Calculated properties

At the RPBE on rescaled r²SCAN geometries level, a free-standing 0.81 nm diameter [0001] nanowire of Pt2Al3 (P-3m1) (17 atoms per repeat, as Al10Pt7) (remark: not checked against measurements) shows an excess energy over the bulk crystal (0 K, surplus atoms referred to Pt metal) of 0.666 eV/atom and an excess energy per nominal surface area (0 K, surplus atoms referred to Pt metal) of 1.33 J/m².
At the r2SCAN level, a freestanding 0.72 nm (110) film of ScAl (Pm3̄m) (3-atomic-layer-thick film) (remark: not checked against measurements) shows an excess energy over the bulk crystal (0 K) of 0.484 eV/atom and an excess energy per nominal surface area (0 K) of 1.45 J/m².
At the RPBE on rescaled r²SCAN geometries level, a free-standing 1.02 nm diameter [100] nanowire of TiSi (Pnma) (36 atoms per repeat, as Ti18Si18) (remark: not checked against measurements) shows an excess energy over the bulk crystal (0 K) of 0.701 eV/atom and an excess energy per nominal surface area (0 K) of 1.90 J/m².
At the r2SCAN level, a freestanding 1.88 nm (101) film of Os₂Al₃ (I4/mmm) (31 atomic layers, symmetric Al termination, as-cut d_12 = 0.59 Å to the subsurface Al layer) (remark: not checked against measurements; magnetic here, unlike the bulk, perhaps spuriously) shows an excess energy over the bulk crystal (0 K, surplus atoms referred to Al metal) of 0.166 eV/atom and an excess energy per nominal surface area (0 K, surplus atoms referred to Al metal) of 1.83 J/m².
At the RPBE on rescaled r²SCAN geometries level, a freestanding 1.83 nm (112) film of Al₃Ti (titanium trialuminide) (I4/mmm) (D0₂₂ structure, 8 atomic layers) (remark: not checked against measurements) shows an excess energy over the bulk crystal (0 K) of 0.152 eV/atom and an excess energy per nominal surface area (0 K) of 1.38 J/m².
According to PBEsol on rescaled r²SCAN geometries, a freestanding 0.7 nm (100) film of Ru₂Si (Pnma) (atomic layers: 16, termination: Ru on Si (both surfaces), as-cut outer layer spacing: 0.18 Å) (remark: not checked against measurements) has an excess energy over the bulk crystal (0 K, surplus atoms referred to diamond Si) of 0.502 eV/atom and an excess energy per nominal surface area (0 K, surplus atoms referred to diamond Si) of 2.19 J/m².
According to r2SCAN, a free-standing 0.64 nm thick (010) film of Cu3Al (Pmmn) (with the a axis shorter than b, 5 atomic layers, both faces Al/Cu-terminated) (remark: not checked against measurements) has an excess energy over the bulk crystal (0 K, surplus atoms referred to Al metal) of 0.356 eV/atom and an excess energy per nominal surface area (0 K, surplus atoms referred to Al metal) of 1.52 J/m².
At the PBEsol on rescaled r²SCAN geometries level, a freestanding 0.81 nm (101) film of Al₃Hf (I4/mmm) (tI8 D0₂₂ lattice, 9-layer slab cut 0.90 Å above the next Al layer, Al termination top and bottom) (remark: not checked against measurements; partly reconstructed from the ideal cut) shows an excess energy over the bulk crystal (0 K, surplus atoms referred to Al metal) of 0.424 eV/atom and an excess energy per nominal surface area (0 K, surplus atoms referred to Al metal) of 1.61 J/m².
At the RPBE on rescaled r²SCAN geometries level, a free-standing 2.4 nm thick (0001) film of TaSi2 (P6222) (11 atomic layers) (remark: not checked against measurements) shows an excess energy over the bulk crystal (0 K) of 0.167 eV/atom and an excess energy per nominal surface area (0 K) of 2.19 J/m².
According to r2SCAN, a freestanding 3.66 nm (001) film of Al₃Zr (zirconium trialuminide) (I4/mmm) (D0₂₃ structure, symmetric Al-terminated slab of 25 layers, cut 2.14 Å above the next layer containing both Al and Zr) (remark: not checked against measurements) has an excess energy over the bulk crystal (0 K, surplus atoms referred to Al metal) of 0.083 eV/atom and an excess energy per nominal surface area (0 K, surplus atoms referred to Al metal) of 1.42 J/m².
At the RPBE on rescaled r²SCAN geometries level, a freestanding 0.74-nm-diameter nanowire oriented along the [101̄0] direction of Cu₂Al₃ (P3̄m1) (21 atoms per unit cell, composition Al₁₃Cu₈) (remark: not checked against measurements; partly reconstructed from the ideal cut) shows an excess energy over the bulk crystal (0 K, surplus atoms referred to Al metal) of 0.522 eV/atom and an excess energy per nominal surface area (0 K, surplus atoms referred to Al metal) of 1.02 J/m².
According to PBEsol on rescaled r²SCAN geometries, a free-standing 0.46 nm diameter [0001] nanowire of Ta2N (P-3m1) (6 atoms per repeat, as Ta4N2) (remark: not checked against measurements) has an excess energy over the bulk crystal (0 K) of 2.276 eV/atom and an excess energy per nominal surface area (0 K) of 3.14 J/m².
At the RPBE on rescaled r²SCAN geometries level, a free-standing 1.09 nm diameter [110] nanowire of Ru2Al3 (I4/mmm) (30 atoms per repeat, as Al18Ru12) (remark: not checked against measurements) shows an excess energy over the bulk crystal (0 K) of 0.687 eV/atom and an excess energy per nominal surface area (0 K) of 2.16 J/m².
According to r2SCAN, a freestanding 2.15-nm-diameter nanowire oriented along the [111] direction of Al₃Sc (scandium trialuminide) (Pm3̄m) (151 atoms per unit cell, composition Al₁₁₃Sc₃₈) (remark: not checked against measurements) has an excess energy over the bulk crystal (0 K, surplus atoms referred to Sc metal) of 0.323 eV/atom and an excess energy per nominal surface area (0 K, surplus atoms referred to Sc metal) of 1.63 J/m².
At the PBEsol on rescaled r²SCAN geometries level, a freestanding 3.07 nm (100) film of CoSi (cobalt monosilicide) (P2₁3) (56 atomic layers, both surfaces Co/Si-terminated and cleaved 1.32 Å above the next Co/Si layer) (remark: not checked against measurements) shows an excess energy over the bulk crystal (0 K) of 0.129 eV/atom and an excess energy per nominal surface area (0 K) of 3.00 J/m².
At the r2SCAN level, a free-standing 1.76 nm thick (0001) film of NbSi2 (P6222) (8 atomic layers) (remark: not checked against measurements) shows an excess energy over the bulk crystal (0 K) of 0.247 eV/atom and an excess energy per nominal surface area (0 K) of 2.38 J/m².
According to r2SCAN, a freestanding 1.25 nm (110) film of PtAl₂ (platinum dialuminide) (Fm3̄m) (6-atomic-layer-thick film) (remark: not checked against measurements) has an excess energy over the bulk crystal (0 K) of 0.255 eV/atom and an excess energy per nominal surface area (0 K) of 1.50 J/m².
According to PBEsol on rescaled r²SCAN geometries, a free-standing 0.89 nm thick (0001) film of Re (P63/mmc) (4 atomic layers) (remark: not checked against measurements) has an excess energy over the bulk crystal (0 K) of 0.591 eV/atom and an excess energy per nominal surface area (0 K) of 2.89 J/m².
At the r2SCAN level, a freestanding 0.2 nm (112̄0) film of Ni₂Al₃ (P3̄m1) (1 monolayer) (remark: not checked against measurements) shows an excess energy over the bulk crystal (0 K) of 1.512 eV/atom and an excess energy per nominal surface area (0 K) of 1.80 J/m².
According to r2SCAN, a freestanding 0.45-nm-diameter nanowire oriented along the [100] direction of ZrN (zirconium nitride) (Fm3̄m) (6 atoms per unit cell, composition Zr₃N₃) (remark: not checked against measurements; magnetic here, unlike the bulk, perhaps spuriously) has an excess energy over the bulk crystal (0 K) of 1.615 eV/atom and an excess energy per nominal surface area (0 K) of 2.41 J/m².
According to RPBE on rescaled r²SCAN geometries, a freestanding 0.78-nm-diameter nanowire oriented along the [101̄0] direction of Ti (titanium) (P6₃/mmc) (14 atoms per period) (remark: not checked against measurements; partly reconstructed from the ideal cut) has an excess energy over the bulk crystal (0 K) of 0.985 eV/atom and an excess energy per nominal surface area (0 K) of 1.74 J/m².